a free-standing (100) film of 6 cation layers cut from monoclinic (P21/c) Hf0.5Zr0.5O2 (Hf and Zr in alternate planes, with 1 × (O replaced by NH) on each face per 27 Å² cell) was studied in HSE06 on r2SCAN+rVV10 geometries (remark: not checked against measurements; sensitive to the arrangement of H), where its magnitude of the vacuum-level step across the film equals 0.01 eV and its ΔIP vs. bare film (bulk VBM reference, mean of both surfaces) equals -1.55 eV.
Within r2SCAN with semicore states, an O atom (bonded to 1 In, 2 Ga and 1 Zn at 1.91 to 2.34 Å) in a-InGaZnO₄ (cooling rate 270 K/ps) (pristine, quenched model 4) (remark: such values missed their lab check; a learned potential made the glass) is found to have an oxygen-17 quadrupolar coupling C_Q of 2.33 MHz.
Interstitial Pd in wurtzite ZnO in P63mc (in the growth that favours it most, with chemical potentials relative to the elements of 0 eV for Pd) was studied in r2SCAN with HSE06 band edges (remark: a lower state may be missing; the defect may not keep this charge in a larger cell; an unsure finite-size correction; not checked against measurements), where its defect formation energy of the +4 charge state for E_F at the valence band edge equals 1.54 eV.
Within LAK on r2SCAN geometries, an O atom (bonded to 3 Ga; 2.54 Å from the defect) at interstitial H (charge +1; as a hydroxyl; nearest metals Ga at 2.3 Å, Ga at 2.4 Å, Ga at 2.5 Å, Ga at 2.5 Å and Ga at 3.1 Å) in amorphous ternary oxide containing gallium and zinc in a mole ratio of 5 to 1 (remark: such values missed their lab check; a learned potential made the glass) is found to have an oxygen-17 quadrupolar coupling C_Q of 5.29 MHz.
the electron-induced dipolar dissociation of gaseous WCl₂Br₂ into Br⁻ and WCl₂Br⁺ was studied in r2SCAN-D4//ωB97X-D3(BJ) (remark: not checked against measurements; a ground state's spin is unsure), where its thermochemical onset at 0 K equals 8.09 eV.
ZnO (space group P6_3mc) doped with 5.9×10²⁰ cm⁻³ of Zr replacing 1.39% of the Zn atoms (regularly spaced neutral dopants, constrained to the pristine r2SCAN cell, no SO coupling) was studied in DFT (r2SCAN) (remark: the same calculation in HSE06 missed its lab check), where its ε_F − ε_v equals 2.419 eV, its shift of the absorption edge to higher energy equals 1.324 eV, its electron Drude effective mass equals 0.474 mₑ and its unscreened plasma energy ħω_p equals 1.85 eV.
A gain peak (mostly the Si-H stretch of SiH bonded to three Si) in the infrared difference spectrum (after less before, reacting groups only, field normal to the surface, 20 cm-1 line width) of the step Si-H* + Si(nPr)Cl3 → Si-Si(nPr)Cl2* + HCl on Si(100)-(2×1), with one H on each dimer atom (1.2 nm² cell) was studied in r2SCAN+rVV10 (remark: the product may have lower forms), where its harmonic frequency equals 2180 cm^-1.
Within ωB97M-V//ωB97X-D3(BJ), the reaction HfH₂Cl₂(g) + e⁻ → HfH₂Cl⁺(g) + Cl(g) + 2e⁻ (remark: not checked against measurements) is found to have a thermochemical onset at 0 K of 12.94 eV.
O/Ir(100) (fcc) with one O adatom per cell (surface cell area 118 Å²) was studied in PBEsol + Boltzmann transport (remark: the same calculation in r2SCAN missed its lab check), where its degree of diffuse electron scattering, 1 - p (0 when purely specular) equals 0.438, its thickness-normalized surface resistivity contribution, Δρ·t per surface, thick film equals 3.22 μΩ cm nm, its diffuse electron scattering cross section per defect equals 20.7 Å² and its increase in ρt over the clean surface, normalized to 1 defect per nm² equals 1.52 μΩ cm nm.
Within rev-vdW-DF2 on r2SCAN+rVV10 geometries, a single Ta adatom on free-standing monolayer h-BN with an H-terminated six-atom ring vacancy (6 rim atoms, one H each) (remark: not checked against measurements; leaving the opening costs more; a lower state that displaces an atom of the sheet isn't counted) is found to have a permeation barrier across the sheet, referenced to the lowest-energy site of 0.41 eV.
an orthorhombic (Pca2_1) Hf₀.₅Zr₀.₅O₂(001) ferroelectric capacitor with Zr-terminated ZrN(111) electrodes at zero bias (film thickness 8 cation planes, ordered cation arrangement, misfit strain taken up by rock-salt ZrN, sharp interfaces, no domain walls, P measured from cubic fluorite) was studied in spin-polarized r2SCAN+rVV10 on geometries relaxed without spin (remark: the same calculation in HSE06 missed its lab check; the electrode is strained by up to 6.7%; a band edge is near the Fermi level in r2SCAN+rVV10, so carriers may spill into the film), where its Φ_n (P pointing away from the interface) equals 0.87 eV, its electron injection barrier at the electrode to which the polarization points equals 0.17 eV, its hole injection barrier at the electrode from which the polarization points away equals 3.71 eV and its hole barrier height for polarization directed toward the interface equals 4.41 eV.
Within r2SCAN with semicore states, an In atom (bonded to 6 O at 2.09 to 2.28 Å) in amorphous In-Ga-Zn oxide (In:Ga:Zn = 3:1:2) (defect-free, quenched sample 3) (remark: such values missed their lab check, which had only other elements; a learned potential made the glass) is found to have a quadrupole coupling constant C_Q of ¹¹⁵In of -149 MHz.
O interstitial in an amorphous In-Ga mixed oxide (In:Ga = 1:1 by moles of metal) (at a site where it rests at charge 0 as a peroxide ion, with O bonded to Ga at 1.93 Å, and O bonded to Ga at 1.87 Å, Ga at 1.91 Å, Fermi level at the conduction band minimum, against ½O2) was studied in HISS (remark: a learned potential made the glass; not checked against measurements, and a related check on crystals missed; one site in one model), where its defect formation energy, q = 0 equals 1.27 eV and its defect formation energy, q = -2 equals -1.41 eV.
Within HSE06 on r2SCAN geometries, an O atom (bonded to 2 Ga and 1 Zn at 1.84 to 1.98 Å) in amorphous ternary oxide containing gallium and zinc in a mole ratio of 1 to 1 (pristine, quenched model 2) (remark: such values missed their lab check; a learned potential made the glass) is found to have an oxygen-17 quadrupolar coupling C_Q of 4.65 MHz.
Within rev-vdW-DF2//r2SCAN+rVV10, CF2 adsorbed on bare bixbyite In2O3(111) (coverage 0.56 per nm², intact) (remark: not checked against measurements; electrons probably enter the slab's conduction band, so it's sensitive to the cell and method; a lower structure may have been missed; a bond of the surface opens) is found to have a ΔE_ads (negative means binding) of -3.28 eV.
The etch step (*O)3Si(OSi(CH3)3) + HF(g) → (*O)3SiF + Si(CH3)3(OH)(g) (HF replacing OSi(CH3)3) on amorphous SiO2 with 2.1 OSiMe3 and 2.1 OH per nm² (at the Si that starts bonded to O at 1.59, O at 1.61, O at 1.65 and O at 1.65 Å, whose 1.59 Å bond breaks, 1.45 nm² cell) was studied in HSE06-D3(BJ)//r2SCAN+rVV10 with a ωB97M-V cluster correction (remark: r2SCAN+rVV10 missed its lab check on barriers; one patch of a glass that a learned potential made; one site of one small amorphous model), where its energy barrier from the adsorbed reactants to the transition state equals 1.17 eV, its ΔE‡ measured from the separated reactants equals 0.75 eV and its E_a,rev (from adsorbed products) equals 1.12 eV.
Within G0W0@r2SCAN + r2SCAN relaxation energies, a Ti-on-Mg substitution in MgSe₈Zn₇ in #216 (ordered phase of the alloy) (remark: less sure for a partly filled d or f shell; the host's gap may be too narrow; not converged with the cell's size; not checked against measurements) is found to have a (2+/+) level relative to the valence band maximum of 1.06 eV.
near-interface oxygen vacancy in a-HfO₂/a-InGaZn₄O₇ (1.8 Å into the amorphous InGaZn4O7 from interface 1, total charge +1, reaction: H in the O vacancy → the vacancy + H on a nearby anion) was studied in DFT (r2SCAN) (remark: one path at one site in one model; the products have a lower arrangement; not checked against measurements), where its E_TS − E_FS equals 0.81 eV and its energy of reaction (final minus initial state) equals 0.42 eV.
An O atom (bonded to 1 Ga and 3 Zn; 3.25 Å from the defect) at interstitial H (charge -1; as a hydroxyl; nearest metals Ga at 2.4 Å, Zn at 2.5 Å, Zn at 2.5 Å, Zn at 2.6 Å and Zn at 3.0 Å) in amorphous ternary oxide containing gallium and zinc in a mole ratio of 1 to 2 was studied in DFT (r2SCAN) (remark: such values missed their lab check; a learned potential made the glass; it may ionize in a larger cell; metals trap two of the electrons, and in HSE06 such forms are almost never as stable as charge +1), where its oxygen-17 quadrupolar coupling C_Q equals 1.93 MHz and its asymmetry parameter of the nuclear quadrupole interaction equals 0.78.
Within r2SCAN+rVV10, isolated Zr atom on a suspended pristine 1T-HfS₂ monolayer (at the highest point of the minimum-energy path through the sheet) (remark: the spin state depends on the k-mesh) is found to have a Zr magnetic moment (Hirshfeld) of 0.21 μB and a net magnetic moment (spin) of 2 μB.
BaCd₁₁ in #141 (geometry optimized at the r²SCAN level) was studied in DFT-PBEsol, where its ⟨v_F⟩ equals 8.08 ×10⁵ m/s.
HfO₂:Zr in the polar orthorhombic phase at 25% cation substitution, the dopants filling adjacent (100) cation planes in turn (homogeneous switching, Pca2_1 → Pbcm → Pca2_1 with O crossing the cation planes, stress-free Hf₂₄Zr₈O₆₄ cell) was studied in DFT (LDA) (remark: not checked against measurements), where its ferroelectric switching barrier equals 157.1 meV per formula unit, its relative energy of the reversed state (initial state = 0, dopants not redistributed) equals 0.0 meV per formula unit and its P_sp (half the switching charge along c) equals 66.9 μC/cm2.
Ga on Al's site next to interstitial H in α-Al2O3 in R-3c (charge +1, atom: Al with 6 O at 1.78 to 2.17 Å, 2.1 Å from the defect) was studied in PBEsol ΔSCF on r2SCAN geometries (remark: such values missed their lab check, which had only other elements), where its Al 2p core-electron binding energy shift (ΔCEBE) relative to the pristine lattice equals 0.65 eV.
Within r2SCAN-D4//PBE0-D3(BJ), the gas-phase reaction TaF4(NEt2) → TaF4 + NEt2 (remark: not checked against measurements) is found to have a BDE at 298 K of 341.7 kJ mol⁻¹.
an N dangling bond (backed by two Si) with added H near the interface of nitrided SiO2 on Si(001) (d_int = 2.0 Å (in a-SiO₂, from interface #2)) was studied in DFT (r2SCAN) (remark: one site in one model; a lower structure may be missing; the same calculation in HSE06 missed its lab check), where its binding energy (positive if bound) relative to interstitial H 5.2 Å into the amorphous SiO2 (Fermi level at the VBM of Si) equals 3.63 eV, its binding energy (positive if bound) relative to interstitial H 5.2 Å into the amorphous SiO2 (Fermi level at mid-gap of Si) equals 3.63 eV and its binding energy (positive if bound) relative to interstitial H 5.2 Å into the amorphous SiO2 (Fermi level at the CBM of Si) equals 2.88 eV.
Within rev-vdW-DF2 with HSE06 band edges, the Na interstitial in Al₇N₈Sc in #8 (ordered alloy, elemental reference states for all atomic chemical potentials) (remark: a lower state may be missing; not checked against measurements) is found to have a formation energy (E_F = E_g/2) of 3.69 eV and a ground-state defect charge for E_F − E_V = E_g/2 of 1 e.
Within PBEsol on r2SCAN geometries, the inclusion of four hexagonally stacked layers on (111) in ZnSe in F-43m (both faces together) (remark: not checked against measurements) is found to have a fault energy per unit area of 39.8 mJ/m².
Within binary-encounter-Bethe (BEB) theory on Hartree-Fock orbitals with an ωB97M-V threshold, gaseous SbF (name: antimony monofluoride) (remark: not checked against measurements) is found to have a total electron ionization cross section at 70 eV of 5.36 Å², a total electron ionization cross section at 100 eV of 5.11 Å², a total electron ionization cross section at 200 eV of 3.99 Å², a total electron ionization cross section at 500 eV of 2.35 Å² and a total electron ionization cross section at 1000 eV of 1.43 Å².
Within ωB97X-D3(BJ), gaseous IO2⁺ (singlet, cation of: iodine dioxide) is found to have an I partial atomic charge (Hirshfeld) of 1.15 e and a per-atom O Hirshfeld charge of -0.08 e.
Within binary-encounter-Bethe (BEB) theory on Hartree-Fock orbitals with an ωB97M-V threshold, gaseous Zr(MeCp)Me (name: methyl(methylcyclopentadienyl)zirconium) (remark: not checked against measurements; Hartree-Fock's electronic state may differ from DFT's) is found to have a maximum total ionisation cross section by electron impact of 22.3 Å² and an energy of the electron-impact ionisation cross-section maximum of 68 eV.
the transition state of the gas-phase abstraction Mo((CH3)3CN)2(N(CH3)2)2 + H → Mo(CH3C(CH2)(CH3)N)((CH3)3CN)(N(CH3)2)2 + H2 (on the doublet surface) was studied in ωB97X-D3(BJ), where its absolute value of the imaginary frequency equals 1355 cm^-1, its total Hirshfeld charge of the reactant 1 fragment equals 0.04 e and its net spin population (α − β) on the first reactant moiety equals 0.62.
Within BEEF-vdW on rev-vdW-DF2 geometries, an ordered monolayer of the sulfonic acid C4H10O3S (R-SO3H → RSO3* + ½ H2, R = butyl) on bare Cu(111) (remark: not checked against measurements; a small difference, which magnifies errors) is found to have a ΔE_rxn per additional molecule for a coverage change from 3.64 to 4.55 nm⁻² (exothermic if negative) of -1.0 eV and a ΔE_rxn per additional molecule for a coverage change from 4.55 to 5.21 nm⁻² (exothermic if negative) of 0.8 eV.